crystal  symmetry  system  theory  remark  total spin moment per cell [μ_B]  max. atomic spin moment m_s [μ_B]
delafossite copper indium oxide  -  Ag_In center, 1-in-7 replacement  PBEsol  -  2  0.463
BaTiO3  Pm  neutral Ba vacancy, 30-atom cell  PBEsol  doubtful: the moment doesn't fit the electron count, so bands are partly filled on this k-mesh  1.074  0.091
Mn1 Pt1 Se4  C2/m, #12  Cr_Mn center, 1-in-6 replacement  rVV10  not the ground state  17.09  2.994
MgZn2SeTe2  P3m1  neutral H interstitial, 24-atom cell  PBEsol  doubtful  0.201  0.028
Ca1 O4 Y2  Cmcm, #63  substitutional vanadium on the Y site, 1-in-8 replacement  WC  -  2  1.740
K3ScV2O8  P-3m1  neutral O vacancy (2-fold site), 42-atom cell  PBEsol  -  2  0.972
As2 Ga1 In2 P1  Pm, #6  Sn_As center (site 4 of 4), 1-in-8 replacement  optB88-vdW  doubtful: the moment doesn't fit the electron count, so bands are partly filled on this k-mesh  0.628  0.135
chalcopyrite copper gallium disulfide  I4̄2d, #122  Zr_Cu center, 1-in-8 replacement  PBEsol  doubtful: the moment doesn't fit the electron count, so bands are partly filled on this k-mesh  1.609  0.448
zirconium trisulphide  P2₁/m, #11  Co_Zr center, 1-in-8 replacement  r2SCAN+rVV10  -  1  1.547
Al5 Ga2 Sb7  R3m, #160  Pb_Al center (site 3 of 5), dopant: Pb, 20%  LDA  doubtful  0.105  0.035
zinc metasilicate  Ibam, #72  Bi_Si center, 1-in-8 replacement  r2SCAN+rVV10  -  1  0.222
SrHOI  C2/m  Rb substituting for Sr, 1 in 8  r2SCAN+D3(BJ)  doubtful  0.267  0.108